With r²SCAN+rVV10, we obtain for the etch step (*O)3SiCl + HCl(g) → (*O)2SiCl2 + *OH (HCl breaking the Si-O back bond) on a-SiO2 (4.1 OH/nm²) (reaction site: Si, initial bonds to O: 1.61, 1.62 and 1.64 Å, to Cl: 2.04 Å, bond broken: 1.64 Å, cell area: 1.45 nm²) (remark: one patch of a glass that a learned potential made; one site of one small amorphous model; the reference surface relaxed to a lower form; the surface is metastable, as it has a lower form; so low a frequency is only rough) a lower bound for the imaginary wavenumber at the transition state of 125 cm⁻¹.

Calculations on the etch step (*Si)2(*SiCl)SiCl + MeOH(g) → (*Si)2(*SiCl)Si(OCH3) + HCl(g) (MeOH replacing Cl) on chlorine-passivated Si(100)-2×1 surface with one chlorine atom on each dimer atom (cell area 1.18 nm²) with r²SCAN+rVV10 (remark: so low a frequency is only rough) yield a lower bound for the imaginary wavenumber at the transition state of 94 cm⁻¹.

Calculations on the etch step CF3I(g) → CF2 (on 1 N) + F (on 1 Si) + I (on 1 Si) (CF3I breaking its C-I bond) on uncovered (0001) surface of beta-phase Si3N4 (cell area 1.50 nm²) with r²SCAN+rVV10 (remark: the surface is metastable, as it has a lower form; so low a frequency is only rough) yield a lower bound for the imaginary wavenumber at the transition state of 190 cm⁻¹.